RPBE on rescaled r2SCAN geometries run on additional Cl atom in a-Al₆₀Ti₄₀, in one cell, at the most stable site, with nearby atoms Ti 2.34, Ti 2.34, Ti 2.45, Ti 2.63, Al 2.66 Å away, without zero-point energy (remark: not checked against measurements; a most stable site has a host atom moved to another place, and a lower one may have been missed; a learned potential made the glass) finished: E_sol (most stable site, per atom, vs. Cl₂ gas) = -0.16 eV
r2SCAN run on an extra O atom in amorphous Ti47N33O20, in one cell, at the most stable site, with nearby atoms Ti 1.88, Ti 1.92, Ti 2.02, Ti 2.09 Å away, without zero-point energy (remark: not checked against measurements; a learned potential made the glass) finished: solution energy per atom at the energetically most favourable site, relative to spin-triplet O₂(g) = -4.85 eV
RPBE on rescaled r2SCAN geometries run on additional O atom in a-NbN, in one cell, at the most stable site, with nearby atoms Nb 2.09, Nb 2.17, Nb 2.19, Nb 2.26, Nb 2.35 Å away, without zero-point energy (remark: not checked against measurements; a cell of the glass isn't fully settled; a learned potential made the glass) finished: solution energy per atom at the energetically most favourable site, relative to spin-triplet O₂(g) = -3.38 eV
PBEsol on rescaled r2SCAN geometries run on additional H atom in a-Ru₈₀P₂₀, in one cell, at the most stable site, with nearby atoms Ru 1.74, Ru 1.83, Ru 2.11 Å away, without zero-point energy (remark: the same calculation in r2SCAN missed its lab check on diffusion barriers; a learned potential made the glass) finished: E_sol (most stable site, per atom, vs. H₂ gas) = -0.30 eV
RPBE on rescaled r2SCAN geometries run on additional Br atom in a-W₂N, in one cell, at the most stable site, with nearby atoms W 2.59, W 2.59, N 2.84, N 2.90, N 2.95, N 2.96, W 2.97 Å away, without zero-point energy (remark: not checked against measurements; the glass itself settled at a site, which makes this unsure; a most stable site has a host atom moved to another place, and a lower one may have been missed; a learned potential made the glass) finished: E_sol (most stable site, per atom, vs. Br₂ gas) = 1.70 eV
RPBE on rescaled r2SCAN geometries run on additional O atom in a-Ru₅₀Zr₅₀, mean over cells, without zero-point energy (remark: not checked against measurements; a most stable site has a host atom moved to another place, and a lower one may have been missed; a learned potential made the glass) finished: solution energy per atom at the energetically most favourable site, relative to spin-triplet O₂(g) = -4.20 eV
r2SCAN run on additional Br atom in a-Ru₅₀Ta₅₀, in one cell, at the most stable site, with nearby atoms Ru 2.43, Ru 2.56, Ta 2.57, Ru 2.58, Ta 2.72, Ta 2.73 Å away, without zero-point energy (remark: not checked against measurements; a site's energy may be too low, if the glass itself settled; a learned potential made the glass) finished: E_sol (most stable site, per atom, vs. Br₂ gas) = 1.44 eV
PBEsol on rescaled r2SCAN geometries run on an extra B atom in amorphous TiSi, in one cell, at the most stable site, with nearby atoms Si 2.06, Si 2.08, Ti 2.19, Ti 2.26, Ti 2.27, Ti 2.37, Ti 2.38 Å away, without zero-point energy (remark: not checked against measurements; a learned potential made the glass) finished: E_sol per atom at the most stable site, α-rhombohedral B reference = -0.80 eV
PBEsol on rescaled r2SCAN geometries run on additional N atom in a-Ta₅₀C₂₅N₂₅, in one cell, at the most stable site, with nearby atoms Ta 2.10, Ta 2.14, Ta 2.15, Ta 2.19, Ta 2.25 Å away, without zero-point energy (remark: not checked against measurements; a learned potential made the glass) finished: E_sol (most stable site, per atom, vs. N₂ gas) = -2.00 eV
r2SCAN run on additional F atom in a-Ta₅₀Si₂₀N₃₀, in one cell, at the most stable site, with nearby atoms Ta 2.14, Ta 2.17, Ta 2.20 Å away, without zero-point energy (remark: not checked against measurements; the glass itself settled at a site, which makes this unsure; a most stable site has a host atom moved to another place, and a lower one may have been missed; a learned potential made the glass) finished: E_sol (most stable site, per atom, vs. F₂ gas) = -3.34 eV
PBEsol on rescaled r2SCAN geometries run on additional Cl atom in a-Ta₄N₅, in one cell, at the most stable site, with nearby atoms Ta 2.41, Ta 2.74, Ta 2.81, Ta 2.99 Å away, without zero-point energy (remark: not checked against measurements; a most stable site has a host atom moved to another place, and a lower one may have been missed; a learned potential made the glass) finished: E_sol (most stable site, per atom, vs. Cl₂ gas) = -1.65 eV
r2SCAN run on additional C atom in a-Ta₅₀C₂₅N₂₅, in one cell, at the most stable site, with nearby atoms C 1.46, Ta 2.14, Ta 2.28, Ta 2.39, Ta 2.46, Ta 2.47, Ta 2.68 Å away, without zero-point energy (remark: not checked against measurements; a learned potential made the glass) finished: heat of solution per atom at the most favorable site, relative to diamond = -0.49 eV
RPBE on rescaled r2SCAN geometries run on an extra He atom in amorphous Ta2N, mean over cells, without zero-point energy (remark: not checked against measurements; a cell of the glass isn't fully settled; a most stable site has a host atom moved to another place, and a lower one may have been missed; a learned potential made the glass) finished: minimum solution energy per He atom, referenced to gaseous He = 1.36 eV
RPBE on rescaled r2SCAN geometries run on additional C atom in a-TiN, mean over cells, without zero-point energy (remark: not checked against measurements; a site's energy may be too low, if the glass itself settled; a most stable site has a host atom moved to another place, and a lower one may have been missed; a learned potential made the glass) finished: heat of solution per atom at the most favorable site, relative to diamond = -0.47 eV
r2SCAN run on additional O atom in a-Mo₃₆Si₁₈N₄₆, mean over cells, without zero-point energy (remark: not checked against measurements; a most stable site has a host atom moved to another place, and a lower one may have been missed; a learned potential made the glass) finished: solution energy per atom at the energetically most favourable site, relative to spin-triplet O₂(g) = -3.53 eV
r2SCAN run on additional B atom in a-Ta₂N, in one cell, at the most stable site, with nearby atoms Ta 2.30, Ta 2.33, Ta 2.40, Ta 2.42, Ta 2.43, Ta 2.44, Ta 2.56, Ta 2.62 Å away, without zero-point energy (remark: not checked against measurements; a site's energy may be too low, if the glass itself settled; a most stable site has a host atom moved to another place, and a lower one may have been missed; a learned potential made the glass) finished: E_sol per atom at the most stable site, α-rhombohedral B reference = -1.96 eV